First-principles data

Y₆ZnAg in I4/mmm, tetragonal by LDA (remark: doubtful: it includes the strain energy of another functional's geometry) → ΔE_mix vs. P4/mmm Y₃Zn and P4/mmm Y₃Ag 1.646 meV/atom